Q: What does r²SCAN+rVV10 give for monoclinic calcium thiocyanate in No. 12?
A: The static dielectric constant ε_0 is 10.7.